r2SCAN meta-GGA run on Ta segregated at the Σ5 (310)[001] symmetric tilt grain boundary in bcc Mo, substituting for Mo 1.2 Å from the boundary plane, one solute atom per 0.78 nm² (remark: this method missed its lab check) finished: E_seg relative to a substitutional site in bulk Mo (negative if bound) = 0.20 eV
ωB97M-V//r2SCAN+rVV10 run on SiH2Cl2 adsorbed on a free monolayer of MoS2, with one top S in 16 missing, coverage 0.72 per nm², intact (remark: not checked against measurements) finished: electronic adsorption energy ΔE_ads, exothermic negative = -0.47 eV
ωB97M-V//r2SCAN+rVV10 run on a-Si3N4 slab terminated by NH2 (4.3 nm⁻²) and NH (4.3 nm⁻²), reaction [CHO2]* + HfCl4 → Cl* + [CHO2]HfCl3 at a full inhibitor layer of HCOOH (bound by HCOOH + NH2* → CHO2* + NH3; 4.3 per nm²), 1.16 nm² cell (remark: not checked against measurements; its edge-sharing tetrahedra may be unusually reactive; one patch of a glass that a learned potential made; the slab has a lower form) finished: apparent barrier (transition state vs. separated reactants) = 0.30 eV, activation barrier from the adsorbed state = 2.07 eV, reaction energy with the products still adsorbed, referenced to the separated reactants = -0.91 eV, net reaction energy with reactants and products at infinite separation = 0.23 eV
DFT (PBEsol) run on P42/nmc tetragonal ZrO2 containing 12.5% indium and 12.5% tantalum on the metal sites, stress-free, one quasi-random Zr24In4Ta4O64 cell (remark: not checked against measurements) finished: average high-frequency dielectric constant ε∞ = 5.53
optB88-vdW//rev-vdW-DF2 run on SiO adsorbed on the (110) facet of Mo5Si3 with Si as the terminating layer (remark: the same calculation in rev-vdW-DF2 missed its lab check) finished: adsorbate binding energy (negative = attractive) = -2.24 eV, formation energy w.r.t. H2O(g) + SiH4(g) + H2(g) = -1.01 eV
ωB97X-D3(BJ) run on the reactant complex of the gas-phase reaction Si(CH3)3(NHSi(CH3)3) + HOSiH2OSiH2OH → Si(CH3)3(OSiH2OSiH2OH) + Si(CH3)3(NH2), singlet; second reactant: a molecular model of a pair of neighbouring silanols; surface modeled: silica finished: d(H–N) for the bond formed by the reaction = 1.86 Å, MBO(H–N) for the bond formed during the reaction = 0.11
B2GP-PLYP-D3(BJ)//ωB97X-D3(BJ) run on the gas-phase ion-pair formation e⁻ + ZnBrI → ZnI⁺ + Br⁻ + e⁻ (remark: not checked against measurements) finished: thermochemical reaction threshold ΔE(0 K) = 8.78 eV
r2SCAN+rVV10 run on perovskite CaHfO3, (110) film at 0% biaxial strain, space group P-1, pseudocubic axes a ≤ b (remark: this method missed its lab check; r2SCAN+rVV10 missed a lab check of how strain shifts anatase's soft mode) finished: ω_soft (E ∥ a) = 88 cm-1, ω_soft (E ∥ b) = 189 cm-1, soft-mode wavenumber along c = 189 cm-1, fraction of the a-axis ionic permittivity due to the soft mode = 0.31, ratio of the soft-mode dielectric strength to the ionic permittivity along b = 0.22, fraction of the c-axis ionic permittivity due to the soft mode = 0.22
ωB97X-D3(BJ) run on transition state of the gas-phase ligand exchange Ni(CH2CHCH2)Cp + Al(CH3)2Cl → NiCpCl + Al(CH2CHCH2)(CH3)2, singlet path, step 1 of 2 (remark: spin-contaminated) finished: Ni-C internuclear distance for the bond broken in going from reactants to products = 2.00 Å, Ni-C MBO (bond broken on reaction) = 1.51, Al-Cl internuclear distance for the bond broken in going from reactants to products = 2.21 Å, Al-Cl MBO (bond broken on reaction) = 0.81, d(Ni–Cl) for the bond formed by the reaction = 2.65 Å, MBO(Ni–Cl) for the bond formed during the reaction = 0.28
B2GP-PLYP-D3(BJ)//ωB97X-D3(BJ) run on the gas-phase dissociative electron attachment e⁻ + W(PF3)2 → W(PF3) + PF3⁻ (remark: not checked against measurements; a ground state's spin is unsure) finished: thermochemical reaction threshold ΔE(0 K) = 2.38 eV
DFT (PBEsol) run on wurtzite Al0.67Sc0.33N with Si on 4.17% of the cation sites and C on 4.17% of the anion sites, stress-free, one quasi-random Al30Sc16Si2C2N46 cell, single domain (remark: not checked against measurements) finished: C11 = 298 GPa, C12 = 151 GPa, C13 = 129 GPa, C33 = 195 GPa, C44 = 99 GPa
PBE0-D3(BJ) run on gas-phase reaction CoCp(CO)2 → Co(CO)2 + Cp (remark: not checked against measurements) finished: reaction enthalpy at 298 K = 330.3 kJ mol⁻¹, ΔrS(298 K, 1 bar) = 190 J/(mol K)
ωB97X-D3(BJ) run on homogeneous gas reaction MoO2Br2 + SiH2Cl2 → MoO(SiH2ClO)Br2Cl (addition route) finished: charge on the molybdenum centre in the product by Hirshfeld partitioning = 0.82 e, charge on the silicon centre in the product by Hirshfeld partitioning = 0.41 e
HSE06 on r2SCAN geometries run on amorphous In-Ga-Zn-O (In:Ga:Zn = 10:1:1), O atom (bonded to 3 In; 3.47 Å from the defect) at an O vacancy (charge +2; the missing O was bonded to 3 In; nearest metals In at 1.9 Å, In at 2.2 Å, In at 2.6 Å, In at 3.5 Å and In at 3.7 Å) (remark: such values missed their lab check; a learned potential made the glass; the structure isn't a minimum in HSE06; includes a lasting rearrangement of the glass) finished: nuclear quadrupole coupling constant C_Q of ¹⁷O = 4.65 MHz
ωB97X-D3(BJ) run on the reactant complex of the gas-phase protolysis Rh(C2H4)2(acac) + HCOOH → Rh(C2H4)2(HCOO) + Hacac, singlet; Hacac: acetylacetone (enol), acac: acetylacetonate finished: Rh-O internuclear distance for the bond broken in going from reactants to products = 2.05 Å, Rh-O MBO (bond broken on reaction) = 0.60, H-O internuclear distance for the bond broken in going from reactants to products = 1.00 Å, H-O MBO (bond broken on reaction) = 0.90, d(Rh–O) for the bond formed by the reaction = 4.12 Å, MBO(Rh–O) for the bond formed during the reaction = 0.00
r2SCAN meta-GGA run on non-crystalline In-Zn oxide of metal composition In:Zn = 1:3, O atom (bonded to 1 In and 3 Zn; 3.89 Å from the defect) at an O vacancy (charge 0; the missing O was bonded to 1 In and 3 Zn; nearest metals Zn at 1.7 Å, In at 1.9 Å, Zn at 1.9 Å, Zn at 2.2 Å and Zn at 3.0 Å) (remark: not checked against measurements; a learned potential made the glass; it may ionize in a larger cell; with the core hole its sign may differ) finished: O 1s binding energy shift in the initial-state approximation, relative to the O mean in the pristine film = -0.28 eV, initial-state contribution to the O 1s binding energy shift, referenced to the same atom with no defect present = 0.00 eV
ωB97M-V without VV10//ωB97X-D3(BJ) run on gaseous AlH2, name: aluminium dihydride finished: electric dipole moment = 0.59 D
LAK on r2SCAN geometries run on amorphous In-Ga-Zn-O (In:Ga:Zn = 2:2:1), O atom (bonded to 2 In, 1 Ga and 1 Zn at 1.84 to 2.60 Å), defect-free, quenched sample 3 (remark: such values missed their lab check; a learned potential made the glass) finished: nuclear quadrupole coupling constant C_Q of ¹⁷O = -3.78 MHz
HSE06 (partly with r2SCAN force constants) + T-matrix and Boltzmann transport run on beta-SiC, Cu substituting for Si, neutral, 3 unpaired electrons, 1e20 defects/cm³ (remark: the same calculation in r2SCAN missed its lab check; leaves out scattering by the defect's spin or reorientation; may not be converged in the phonon mesh; from a small supercell, whose images affect the defect strongly) finished: κL at 200 K = 351 W/mK, κL at 400 K = 188 W/mK, κL at 600 K = 134 W/mK
r2SCAN+rVV10 run on Mg adsorbed on free-standing single-layer 2H-WSe2 (remark: such values missed their lab check) finished: charge-state transition level (+/0) referenced to the VBM = 0.75 eV, charge-state transition level (+/0) under the CBM = 0.96 eV, ε(+1/0) vs. vacuum = -4.60 eV
binary-encounter-Bethe (BEB) theory on Hartree-Fock orbitals with an ωB97M-V threshold run on gaseous Al(CH2tBu)Cl2, name: dichloro(neopentyl)aluminium (remark: not checked against measurements) finished: peak electron-impact TICS = 21.4 Å², electron impact energy at maximum σ_ion = 72 eV
r2SCAN meta-GGA run on Si substituting for Al at the metastable form of the coincidence interface of IrAl(110) with O-terminated α-quartz SiO2(0001), substituting on the most compressed Al site, one solute atom per 1.27 nm², matched at 10:6 surface cells, rotated by 0°, SiO2 strained by 1.4% and -0.6% (remark: not checked against measurements; an idealized interface, with no sites tried inside the SiO2; the partner has distorted; the clean interface may be only metastable; the host has moments that may be an artifact) finished: ΔE_seg from a substitutional site in bulk IrAl (negative = attractive) = -0.83 eV
r2SCAN ΔSCF on r2SCAN+rVV10 geometries run on OH-terminated amorphous InGaZnO4 (6.9 OH nm⁻²), surface Ga atom (bonded to 5 O; 4.4 Å below the adsorbate-free surface's top heavy atom) beside intact adsorbed Si2Cl6, coverage 0.86 per nm² (remark: its lab check passed, but had no case like this; one small patch, and a learned potential made the glass; the surface is metastable, as it has a lower form; its calibration, in a metal, may not carry over; at best metastable, as a reacted form is lower; a bond of the surface opens) finished: BE(Ga 2p3/2) relative to E_vac of the surface prior to adsorption (single-line experimental calibration) = 1121.67 eV
r2SCAN meta-GGA run on α-quartz SiO2 in P3221, C on Si's site next to Zr on Si's site, charge 0 (remark: such values missed their lab check) finished: Si 2p EB(defective) − EB(pristine) in the initial-state picture for an atom 4.1 Å from the defect centre = -0.17 eV, Si 2p EB(defective) − EB(pristine) in the initial-state picture for an atom 4.7 Å from the defect centre = -0.20 eV
r2SCAN on HSE06 geometries run on anatase TiO2 in I4_1/amd, #141, Cu substituting for Ti, charge +2, spin 5/2, about Cs symmetry (remark: a lower, rearranged state exists) finished: net spin magnetization summed over all Cu sites = 1.02 electrons, net spin magnetization summed over all O sites = 4.10 electrons, net spin magnetization summed over all Ti sites = -0.12 electrons
RPBE//rev-vdW-DF2 run on Al[N(CH3)2]3 adsorbate on NiAl(110) with mixed Al/Ni termination (remark: the same calculation in rev-vdW-DF2 missed its lab check) finished: adsorbate binding energy (negative = attractive) = -0.75 eV, formation energy taking Al(s), CH4(g), NH3(g) and H2(g) as the reference states = 5.71 eV
PW6B95-D3(BJ)//ωB97X-D3(BJ) run on product complex of the gas-phase silylation Cu(acac)2 + Si2H6 → Cu(SiH3)(acac) + SiH3OC(CH3)(CHC(CH3)(O)), doublet; acac: acetylacetonate (remark: not checked against measurements) finished: enthalpy change from the free reactants at 298 K = 20.4 kJ mol⁻¹
r2SCAN+rVV10 run on unsupported w-AlN(0001) film (P6_3mc, 6 cation layers), 2×2 cell, with 3 × (NH2⁻ added on the positive face and H⁺ added on the negative face) per 33 Å² cell (remark: not checked against measurements) finished: bulk-referenced out-of-plane strain between cation planes 1 and 2 (labeled from the face with positive bound polarization charge) = 0.5 %, bulk-referenced out-of-plane strain between cation planes 2 and 3 (labeled from the face with positive bound polarization charge) = 0.4 %, bulk-referenced out-of-plane strain between cation planes 3 and 4 (labeled from the face with positive bound polarization charge) = 0.4 %, bulk-referenced out-of-plane strain between cation planes 4 and 5 (labeled from the face with positive bound polarization charge) = 0.4 %, bulk-referenced out-of-plane strain between cation planes 5 and 6 (labeled from the face with positive bound polarization charge) = 0.6 %
RPBE//rev-vdW-DF2 run on SiH2I2_ads → SiH2I_ads + I_ads on silicon-terminated Mo3Si(110) (remark: it probably has a faster way to split) finished: activation energy from the adsorbed reactant = 0.19 eV, ETS relative to the gas-phase reactant = -0.72 eV
r2SCAN meta-GGA run on amorphous In-Ga-Zn-O (In:Ga:Zn = 1:2:1), Zn atom (bonded to 4 O; to 5 O without the defect; 3.36 Å from the defect) at an O vacancy (charge 0; the missing O was bonded to 1 In and 2 Ga; nearest metals In at 1.6 Å, Ga at 1.7 Å, Ga at 2.9 Å, In at 3.1 Å and Zn at 3.4 Å) (remark: not checked against measurements; a learned potential made the glass; includes a lasting rearrangement of the glass; with the core hole its sign may differ) finished: Zn 1s binding energy shift in the initial-state approximation, relative to the Zn mean in the pristine film = 0.39 eV, initial-state contribution to the Zn 1s binding energy shift, referenced to the same atom with no defect present = 0.38 eV
r2SCAN+rVV10 run on hydrogenated amorphous SiCN with 39 atomic percent hydrogen (simulated as Si36N22C28H54), reaction Si-N + H2 → Si-H + H-N of one molecule with one Si-N bond, at one 1.73 Å bond picked as typical, with the attacked Si bonded to 2 N and 2 C, and the leaving N to 1 H and 2 Si at angles of 121° and 123° to the bond, in the product (remark: the glass is a bond-switching model) finished: interatomic distance from the attacked Si center to the leaving-group N = 3.58 Å, interatomic distance from the attacked Si center to the attacking H of the reacting molecule = 1.47 Å, attacking hydrogen–transferred hydrogen separation = 1.81 Å, N···H distance (leaving atom to transferred atom) = 1.01 Å
HSE06 on r2SCAN geometries run on amorphous In-Ga-Zn-O (In:Ga:Zn = 2:1:1), O atom (bonded to 1 In, 1 Ga and 1 Zn; 3.40 Å from the defect) at interstitial H (charge -1; as H on metal; nearest metals Zn at 1.6 Å, In at 2.0 Å, In at 2.4 Å, Zn at 2.8 Å and Ga at 3.7 Å) (remark: such values missed their lab check; a learned potential made the glass; usually not the lowest form at this charge; includes a lasting rearrangement of the glass) finished: nuclear quadrupole coupling constant C_Q of ¹⁷O = 6.43 MHz